crystal  space group  theory  result
LaPdGe  P-6m2, No. 187  r2SCAN  number of electrons in occupied 5d states per La atom 2.0; occupied La 5d band centre relative to E_F -2.45 eV; number of electrons in occupied 4f states per La atom 0.2; occupied La 4f band centre relative to E_F -1.60 eV; number of electrons in occupied 4d states per Pd atom 9.2; occupied Pd 4d band centre relative to E_F -3.19 eV
Ti4Sb  Imma, No. 74  r2SCAN  number of electrons in occupied 3d states per Ti atom 3.0; occupied Ti 3d band centre relative to E_F -1.30 eV; number of electrons in occupied 5s states per Sb atom 1.5; occupied Sb 5s band centre relative to E_F -10.69 eV; number of electrons in occupied 5p states per Sb atom 3.8; occupied Sb 5p band centre relative to E_F -4.22 eV
Sc5HfRu6  Immm, No. 71  r2SCAN  number of electrons in occupied 3d states per Sc atom 1.8; occupied Sc 3d band centre relative to E_F -1.82 eV; number of electrons in occupied 5d states per Hf atom 2.9; occupied Hf 5d band centre relative to E_F -2.33 eV; number of electrons in occupied 4d states per Ru atom 7.5; occupied Ru 4d band centre relative to E_F -1.74 eV
Li3MnSbO6  C2, No. 5  r2SCAN+U  number of electrons in occupied 3d states per Mn atom 4.8; VBM-referenced center of mass of the occupied Mn 3d partial DOS -3.35 eV; number of electrons in occupied 5s states per Sb atom 0.7; VBM-referenced center of mass of the occupied Sb 5s partial DOS -7.39 eV; number of electrons in occupied 5p states per Sb atom 1.0; VBM-referenced center of mass of the occupied Sb 5p partial DOS -4.24 eV
SmPtSn  P-62m, No. 189  r2SCAN  number of electrons in occupied 5d states per Sm atom 2.2; occupied Sm 5d band centre relative to E_F -2.87 eV; number of electrons in occupied 5d states per Pt atom 9.0; occupied Pt 5d band centre relative to E_F -3.72 eV; number of electrons in occupied 5s states per Sn atom 1.4; occupied Sn 5s band centre relative to E_F -8.02 eV
Mn2Pd5Pt  Pbam, No. 55  r2SCAN  number of electrons in occupied 3d states per Mn atom 5.4; occupied Mn 3d band centre relative to E_F -2.88 eV; number of electrons in occupied 4d states per Pd atom 9.3; occupied Pd 4d band centre relative to E_F -2.76 eV; number of electrons in occupied 5d states per Pt atom 9.1; occupied Pt 5d band centre relative to E_F -3.03 eV
KTl2SbBr6  R3, No. 146  r2SCAN+rVV10  number of electrons in occupied 3p states per K atom 6.0; VBM-referenced center of mass of the occupied K 3p partial DOS -12.50 eV; number of electrons in occupied 6s states per Tl atom 2.0; VBM-referenced center of mass of the occupied Tl 6s partial DOS -3.63 eV; number of electrons in occupied 6p states per Tl atom 0.8; number of electrons in occupied 5s states per Sb atom 2.0
SrAgAlGe2  I-4m2, No. 119  r2SCAN  number of electrons in occupied 4p states per Ge atom 3.3; occupied Ge 4p band centre relative to E_F -3.45 eV
LaCe2YS4  P2/m, No. 10  r2SCAN  number of electrons in occupied 5d states per La atom 2.2; number of electrons in occupied 4f states per La atom 0.2; occupied La 4f band centre relative to E_F -2.57 eV; number of electrons in occupied 5d states per Ce atom 2.1; number of electrons in occupied 4f states per Ce atom 1.3; occupied Ce 4f band centre relative to E_F -0.54 eV
SrAu9Sn2  R-3m, No. 166  r2SCAN  number of electrons in occupied 5d states per Au atom 9.8; occupied Au 5d band centre relative to E_F -4.53 eV; number of electrons in occupied 5s states per Sn atom 1.8; occupied Sn 5s band centre relative to E_F -6.56 eV; number of electrons in occupied 5p states per Sn atom 2.6; occupied Sn 5p band centre relative to E_F -3.34 eV
K3PuF6  P2_1/c, No. 14  r2SCAN+U  number of electrons in occupied 3p states per K atom 6.0; VBM-referenced center of mass of the occupied K 3p partial DOS -13.71 eV; number of electrons in occupied 6d states per Pu atom 0.9; VBM-referenced center of mass of the occupied Pu 6d partial DOS -5.54 eV; number of electrons in occupied 5f states per Pu atom 5.2; VBM-referenced center of mass of the occupied Pu 5f partial DOS -0.39 eV
RuRh6Pt5  Immm, No. 71  r2SCAN  number of electrons in occupied 4d states per Ru atom 7.1; occupied Ru 4d band centre relative to E_F -3.18 eV; number of electrons in occupied 4d states per Rh atom 8.2; occupied Rh 4d band centre relative to E_F -2.95 eV; number of electrons in occupied 5d states per Pt atom 8.8; occupied Pt 5d band centre relative to E_F -3.96 eV
Y2Ru2Zn  C2/c, No. 15  r2SCAN  number of electrons in occupied 4d states per Y atom 2.0; occupied Y 4d band centre relative to E_F -2.07 eV; number of electrons in occupied 4d states per Ru atom 7.6; occupied Ru 4d band centre relative to E_F -2.02 eV; number of electrons in occupied 3d states per Zn atom 9.9; occupied Zn 3d band centre relative to E_F -7.04 eV
Ba2Au4GeSi3  P-4m2, No. 115  r2SCAN  number of electrons in occupied 5p states per Ba atom 6.0; occupied Ba 5p band centre relative to E_F -13.23 eV; number of electrons in occupied 5d states per Au atom 9.6; occupied Au 5d band centre relative to E_F -5.15 eV; number of electrons in occupied 4s states per Ge atom 1.7; occupied Ge 4s band centre relative to E_F -8.27 eV
LaPd2SiP  I4mm, No. 107  r2SCAN  number of electrons in occupied 3p states per Si atom 2.7; occupied Si 3p band centre relative to E_F -3.73 eV; number of electrons in occupied 3p states per P atom 3.7; occupied P 3p band centre relative to E_F -4.02 eV
KFeSiO4  P6_3, No. 173  r2SCAN+U  number of electrons in occupied 3p states per K atom 6.0; VBM-referenced center of mass of the occupied K 3p partial DOS -11.48 eV; number of electrons in occupied 3d states per Fe atom 5.7; VBM-referenced center of mass of the occupied Fe 3d partial DOS -4.89 eV; number of electrons in occupied 3p states per Si atom 0.9; VBM-referenced center of mass of the occupied Si 3p partial DOS -3.73 eV
RbBa2Mn2F11  I4/mmm, No. 139  r2SCAN+U  number of electrons in occupied 2p states per F atom 5.7; VBM-referenced center of mass of the occupied F 2p partial DOS -3.75 eV
Ba (elemental barium)  Cmcm, No. 63  r2SCAN  number of electrons in occupied 5p states per Ba atom 6.0; occupied Ba 5p band centre relative to E_F -14.73 eV
Mg5Ag6Au  Immm, No. 71  r2SCAN  number of electrons in occupied 4d states per Ag atom 9.9; occupied Ag 4d band centre relative to E_F -5.33 eV; number of electrons in occupied 5d states per Au atom 9.8; occupied Au 5d band centre relative to E_F -4.48 eV
wurtzite gallium monophosphide  P6_3mc, No. 186  r2SCAN  number of electrons in occupied 4s states per Ga atom 1.0; VBM-referenced center of mass of the occupied Ga 4s partial DOS -7.30 eV; number of electrons in occupied 4p states per Ga atom 1.9; number of electrons in occupied 3p states per P atom 3.7; VBM-referenced center of mass of the occupied P 3p partial DOS -3.17 eV
Hf3VS8  C2/m, No. 12  r2SCAN+rVV10  number of electrons in occupied 5d states per Hf atom 2.6; number of electrons in occupied 3d states per V atom 3.6; occupied V 3d band centre relative to E_F -2.45 eV; number of electrons in occupied 3p states per S atom 4.5; occupied S 3p band centre relative to E_F -2.67 eV
YBiCr2O6  R3, No. 146  r2SCAN+U  number of electrons in occupied 3d states per Cr atom 4.1; VBM-referenced center of mass of the occupied Cr 3d partial DOS -2.39 eV; number of electrons in occupied 2p states per O atom 5.0; VBM-referenced center of mass of the occupied O 2p partial DOS -3.43 eV
Ca2Rh3PtGe4  P-4m2, No. 115  r2SCAN  number of electrons in occupied 4d states per Rh atom 8.5; occupied Rh 4d band centre relative to E_F -2.88 eV; number of electrons in occupied 5d states per Pt atom 9.0; occupied Pt 5d band centre relative to E_F -4.17 eV; number of electrons in occupied 4s states per Ge atom 1.5; occupied Ge 4s band centre relative to E_F -9.29 eV
ScMgCo  Cmcm  r2SCAN  number of electrons in occupied 3d states per Sc atom 2.0; occupied Sc 3d band centre relative to E_F -1.70 eV; number of electrons in occupied 3d states per Co atom 7.9; occupied Co 3d band centre relative to E_F -2.06 eV